Calculated properties

DD-RSH-CAM predicts that ZnGaAsS [R3m] (+1.5% biaxial strain in the (0001) plane) has a calculated energy gap of 1.99 eV.

HSE12s predicts that Fe7Al2 [No. 164] (+3.6% biaxial strain parallel to (0001)) has a calculated energy gap of 0.00 eV.

HSE06 hybrid DFT predicts that ordered Sc0.75Ga0.25N [No. 65] (-1.5% biaxial strain parallel to (010)) has a calculated energy gap of 1.57 eV.

HISS gives ordered AlP0.25As0.75 [No. 156] (using the Ga4PAs3 cell parameters) a calculated energy gap of 2.66 eV.

r2SCAN+D4 gives AgLaO2 [No. 194] a calculated energy gap of 1.74 eV.

DFT-LDA gives TaAl5 [No. 123] a calculated energy gap of 0.00 eV.

HSE06 hybrid DFT gives Pd2In2Sn [No. 164] a calculated energy gap of 0.00 eV.

rSCAN gives rocksalt gallium(III) nitride a calculated energy gap of 1.05 eV. Experiment gives GaN (hexagonal, P63mc) a band gap of 3.4 eV.